[r²SCAN+U with independent particles and r²SCAN+U's gap] orthorhombic perovskite calcium manganite: spread of the onset of absorption between polarisations = 0.02 eV, electronic permittivity by independent particles = 8.12, absorption coefficient at 589 nm = 23.48 per μm, limiting solar efficiency of a film 50 nm thick = 23.5 %
[r²SCAN] SrRhAl₄Si₂ (space group R3̄m): density = 3.65 g/cm³, energy above competing phases = 83 meV/atom, cohesive energy = 4.36 eV/atom, states at Fermi level = 0.34 per eV per atom